DFT results

LuTl2InCl6 (No. 146) by AM05 => volume 33.4 Å³ per atom
Rb2NaNbSe4 (No. 121) by MS1 => heat of formation -1.13 eV/atom
Au2In (No. 63) by DFT (PBEsol) => ρ_calc 14.79 g/cm³, mean nearest-neighbor separation 2.842 angstrom, length of lattice vector a 4.918 angstrom, unit-cell parameter b 8.611 angstrom, length of lattice vector c 5.397 angstrom, average distance from the Au site to its first coordination shell 3.047 angstrom
CaV2O6 (No. 12), biaxially strained by -1.5% in the (001) plane by DFT (r2SCAN) => static dielectric constant 10.5; vs lab value: unstrained CaV2O6 (monoclinic, C2/m): static permittivity 10.2 (ceramic, microwave frequency, 95.5% dense)
MgLi5 (No. 189) by SevenNet-0 (machine-learned potential) => heat of formation -0.02 eV/atom
SrCo2Ge2 (I4/mmm) by SevenNet-l3i5 (machine-learned potential) (remark: without LO-TO splitting) => highest Γ-point phonon frequency 264 cm^-1
CdTlAs3O6 (No. 146) by DFT (PBEsol) => bulk modulus 25 GPa
Ag2ZnPbTe4 (No. 121), at p = 3 GPa by DFT (r2SCAN) => lowest optical phonon frequency at Γ (imaginary shown as negative) 22.19 cm^-1
ordered AlP0.5Sb0.5 (No. 156), uniaxial strain ε = +1.5% along [11-20] by PET-OMat-S (machine-learned potential) => volume 25.4 Å³ per atom
HgGaAlS3Se (No. 1), biaxially strained by -1% in the (010) plane by SevenNet-l3i5 (machine-learned potential) => elastic strain energy 0.999 meV atom⁻¹, mean in-plane stress σ∥ (positive = tensile) -0.662 GPa
HfIrRhSn (No. 119) by DFT (r2SCAN) => heat of formation -0.77 eV/atom
Mg2Sc6O (No. 225) by DFT (PBEsol) => lowest optical phonon frequency at Γ (imaginary shown as negative) 60.63 cm^-1, electron-phonon coupling parameter 0.401, mean free path of electrons at room temperature 3.336 nm
Y3Hg2In (P4/mmm) by r2SCAN+SOC => near-Fermi-level density of states (DOS, window half-width ≈ 0.4 eV) 0.706 states/eV per atom
Sr3Ga2SnGe (No. 44) by PET-OMAD-S (machine-learned potential) => heat of formation -0.61 eV/atom
Zr5Nb3 (P4/mmm) by hybrid DFT (HSE06) (remark: doubtful: it includes the strain energy of another functional's geometry) => heat of formation 0.19 eV/atom
TiTa2CN2 (No. 156) by PET-OMat-S (machine-learned potential) => heat of formation -0.96 eV/atom
Cs4TlICl4 (No. 87) by hybrid DFT (HSE06) => computed bandgap 4.39 eV
AlBN2 (Pmc21), -2.4% biaxial strain in the (100) plane by RS-DDH => computed smallest direct gap 6.453 eV
RbTlGeCl5Br (Imm2) by DFT (r2SCAN) => maximum phonon frequency at Γ (simulation cell) 303.5 cm^-1, alloy formation enthalpy from the I4mm parent compounds Rb2GeCl5Br and Tl2GeCl5Br 0.680 meV atom⁻¹
Sn3S5Se (No. 8) by LDA (VWN) => computed bandgap 0.97 eV
TiCu4ZnAl2 (No. 123) by MACE-MPA-0 (machine-learned potential) => G_Hill 44.10 GPa, VRH Young's modulus 118.2 GPa, C11 227.0 GPa, C12 47.78 GPa, C13 117.2 GPa, C33 119.9 GPa
CuGaSeTe (No. 24), biaxially strained by +2.4% in the (100) plane, cell otherwise fixed by vdW-DF3-opt2 => elastic strain energy 8.620 meV atom⁻¹, mean in-plane stress σ∥ (positive = tensile) 2.705 GPa
LaYTa2O8 (No. 3), biaxially strained by +2.4% in the (001) plane by DFT (PBEsol) => volume 13.2 Å³ per atom
SrPtH4 (No. 71) by DFT (r2SCAN) => ρ_calc 6.435 g/cm³, mean nearest-neighbor separation 1.811 angstrom, length of lattice vector a 4.240 angstrom, unit-cell parameter b 4.934 angstrom, length of lattice vector c 7.074 angstrom, avg. NN distance at the Sr site (12 neighbors) 2.710 angstrom